Computed values

| Formula | System | Functional | Remark | Result |
|---|---|---|---|---|
| amorphous ternary oxide containing indium and gallium in a mole ratio of 1 to 2 | O atom (of those within 4 Å) whose 1s level changes most at an O vacancy holding one H (charge +1) | HSE06 on r²SCAN geometries | such values missed their lab check; a learned potential made the glass; some sites aren't minima in HSE06; some sites include a lasting rearrangement of the glass | average magnitude of C_Q = e²qQ/h for ¹⁷O over the 3 sites with a bonding environment of 2 In and 2 Ga 2.44 MHz; average magnitude of C_Q = e²qQ/h for ¹⁷O over the 11 sites with a bonding environment of 1 In and 2 Ga 5.33 MHz |
| amorphous ternary oxide containing gallium and zinc in a mole ratio of 1 to 5 | O atom (of those within 4 Å) whose 1s level changes most at an O vacancy holding one H (charge +1) | r2SCAN | such values missed their lab check; a learned potential made the glass; some sites include a lasting rearrangement of the glass | average of abs(C_Q) for oxygen-17 over the 4 sites where it is bound to 3 Zn 4.45 MHz; average of abs(C_Q) for oxygen-17 over the 3 sites where it is bound to 4 Zn 2.68 MHz |
| amorphous 1:3:2 indium-gallium-zinc oxide | O atom (of those within 4 Å) whose 1s level changes most at interstitial H (charge -1) | HSE06 on r²SCAN geometries | such values missed their lab check; a learned potential made the glass; some sites aren't minima in HSE06; some sites include a lasting rearrangement of the glass; most sites probably have a lower form | unsigned ¹⁷O QCC (C_Q), avg. of 31 sites 4.03 MHz; unsigned ¹⁷O QCC (C_Q), min. over 31 sites 1.58 MHz; max abs(C_Q) of ¹⁷O over 31 sites 6.58 MHz; variability (1 SD) in the magnitude of the ¹⁷O QCC (C_Q) across 31 sites 1.41 MHz; average magnitude of C_Q = e²qQ/h for ¹⁷O over the 8 sites with a bonding environment of 2 Ga and 1 Zn 5.45 MHz; average magnitude of C_Q = e²qQ/h for ¹⁷O over the 3 sites with a bonding environment of 2 Ga and 2 Zn 2.91 MHz |